First-principles data

At the PBEsol ΔSCF on r2SCAN+rVV10 geometries level, an O atom (in a molecule with no bond to the surface; bonded to C; one of 3 alike) of intact adsorbed tricarbonyl(1,3-cyclohexadiene)ruthenium on amorphous SiO2 with 4.1 OH per nm² (coverage 0.69 per nm²) (remark: its lab check passed, but had no case like this; one small patch, and a learned potential made the glass; the surface is metastable, as it has a lower form) shows a core-level O 1s binding energy (from the vacuum level of the adsorbate-free surface, calibrated to one measured line) of 538.69 eV and a core-level O 1s binding-energy shift (relative to the substrate's own line) of 0.53 eV.